DFT results

Q: What does PBEsol give for Mn substituted for Ti at the (131) twin boundary in TiSi2 (C54 structure) (1.37 at./nm² of solute, a < b < c) (remark: not checked against measurements)?
A: The segregation energy at the most favorable site relative to the corresponding bulk TiSi2 site, negative if segregating is -0.33 eV.